hexagonal PtNi3Si2 in No. 187; MACE-MPA-0 (machine-learned potential); formation energy: -0.44 eV/atom
hexagonal Hf4AuCuC2 in No. 187; MACE-MPA-0 (machine-learned potential); formation energy: -0.63 eV/atom